r2SCAN meta-GGA predicts that tetragonal La8AuGe5 (lanthanum gold germanide) (space group I-4) has a field gradient Vzz (Au) of -38.7 ×10²¹ V/m², a field gradient's asymmetry (Au) of 0.00, a quadrupole coupling size (Au) of 512 MHz and a highest NQR line (Au) of 256 MHz.